First-principles data

BiSbSe₂Te (R3m), biaxially strained by +1.5% in the (0001) plane, cell otherwise fixed / PET-OMat-S+D3(BJ) (machine-learned potential) / E(ε) − E(0) 3.634 meV per atom / mean in-plane normal stress in the tension-positive convention 1.320 GPa
pyrophanite (MnTiO₃) (R3̄) / RPBE / theoretical E_g (direct) 1.578 eV
Mo₂VReS₈ (P6̄m2), ε_biax = +2% in the (0001) plane / hybrid DFT (HSE06) / max. atomic spin moment m_s 1.107 μ_B
Ta₅NbC₃ (Cm), biaxially strained by -3% in the (100) plane, cell otherwise fixed / DFT (PBEsol) / theoretical electronic band gap 0.00 eV
Ho₂CrNi₂Si₅ (Ibam) / DFT (PBE) / length of lattice vector a 9.681 Å / lattice constant b 11.34 Å / unit-cell edge length c 5.515 Å
Na₂Zn₂CS (P4mm), lattice parameters set to Na₂Mn₂CS values / DFT (PBE) / theoretical electronic band gap 0.00 eV
Ba2AlTaO6 (Fm-3m) / DFT (LDA) / hole effective mass m_h* harmonically averaged over directions 1.141 m₀
wurtzite MgO / DFT (PBEsol) / elastic Debye temperature θ_D 558.9 K; vs lab value: MgO (Fm-3m): Debye temperature = 946 K (calorimetric, low-temperature limit)
Na₂KVF₆ (Fm3̄m) / SevenNet-0 (machine-learned potential) / softest optical mode frequency at q = 0 (negative if unstable) -137.3 cm-1
ScLuAl₂O₆ (R3), lattice parameters set to ScGaAl₂O₆ values / DFT (PBEsol) / average electron effective mass 2.50 m₀
wurtzite AlSb (P6₃mc) / HSE06@PBE / theoretical E_g (direct) 1.603 eV; vs lab value: AlSb (phase not stated): smallest direct gap = 2.38 eV (25 K)
ZrTiO4 (Cmmm), -1.6% biaxial strain in the (100) plane / DFT (PBE) / maximum distance from Ti to its first-shell neighbors 1.983 Å / out-of-plane strain ε_⊥ for the (100) orientation 0.745 %
Eu₆CdIn (P6̄m2) / PET-OMat-S (machine-learned potential) / atomic volume 34.7 A^3/atom
Sc₂Ru₃Pd₃C₂ (P4̄m2) / PET-OMat-S (machine-learned potential) / bulk modulus K 191 GPa
FeCoSi₄ (R3̄m), ε_biax = -2.4% in the (0001) plane / DFT (PBE) / electronic density of states near the Fermi level (within about 0.2 eV) 0.600 states/eV per atom / mean in-plane normal stress in the tension-positive convention -5.406 GPa
Ta₂Ru₂RhCo₃ (C2/m) / WC / electronic density of states near the Fermi level (within about 0.2 eV) 0.984 states/eV per atom
ordered W₀.₇₅Mo₀.₂₅Si₂ (Cmmm), biaxially strained by +1% in the (100) plane, cell otherwise fixed / DFT (r2SCAN) (remark: doubtful: the average over energy may be far from the value at the Fermi level itself, and can even change the other way) / electronic density of states near the Fermi level (within about 0.4 eV) 0.098 states/eV per atom
ordered InSe₀.₅S₀.₅ (P6̄m2), P6̄m2 configuration, 33% heteroatomic pairs / r²SCAN+D3(BJ)-ATM / atomic volume 28.2 A^3/atom
MgZn3O4 (Pm), +0.75% shear strain between [001] and [100] / DFT (PBEsol) / mean NN distance 1.971 Å / shortest center-to-vertex distance in the O coordination polyhedron 1.960 Å / maximum distance from O to its first-shell neighbors 1.991 Å
ordered Ga₀.₅Al₀.₅As (P3m1), biaxially strained by +3.6% in the (0001) plane, cell otherwise fixed / DFT (PBEsol) / average electron effective mass 0.04 m₀
CsSnClI₂ (Pmmm), -1% uniaxial deformation along [010] / PBE+D3(BJ) / theoretical E_g (direct) 1.768 eV
Co₂NiSn₂S₂ (C2/m), ε_biax = -2.25% in the (001) plane / DFT (LDA) / electronic density of states near the Fermi level (within about 0.2 eV) 0.789 states/eV per atom / max. atomic spin moment m_s 0.000 μ_B
CaPbSn₂O₆ (Amm2) / DFT (PBE) / theoretical electronic band gap 1.58 eV
ZrNb₂MoN₄ (Cm) / RPBE (remark: doubtful: it includes the strain energy of another functional's geometry) / ΔE_f -0.76 eV atom⁻¹
InGaPAs (P3m1) / PET-OMAD-S (machine-learned potential) / atomic volume 24.1 A^3/atom
TiMo3N4 (P-6m2), +1.6% uniaxial strain along [11-20] / DFT (PBEsol) / unit-cell edge length c 11.19 Å / volumetric mass density 8.287 g/cm³ / mean NN distance 2.130 Å / shortest center-to-vertex distance in the Mo coordination polyhedron 2.117 Å / maximum distance from Mo to its first-shell neighbors 2.221 Å / mean transverse normal strain -0.364 %
tetragonal SiS2 (I-42d), -0.75% biaxial strain in the (001) plane / PBE+D3(BJ) / theoretical E_g (direct) 2.879 eV
1T-VTe2 (P-3m1) / SevenNet-l3i5 (machine-learned potential) (remark: doubtful: it includes the strain energy of another functional's geometry) / ΔE_f -0.31 eV atom⁻¹
SrHI (P4/nmm) / HSE06@PBE / theoretical E_g (direct) 4.136 eV
WNbSiGe (Pmm2) / PET-OMAD-S (machine-learned potential) (remark: without LO-TO splitting) / highest-frequency Γ mode without LO–TO splitting 431 cm-1
BaSr₂Ti₃O₉ (P3̄m1), biaxially strained by +1% in the (0001) plane, cell otherwise fixed / SevenNet-0 (machine-learned potential) / E(ε) − E(0) 3.043 meV per atom / mean in-plane normal stress in the tension-positive convention 3.801 GPa
HfZrTiSe6, sheet / DFT (PBEsol) / CBM depth below vacuum 5.34 eV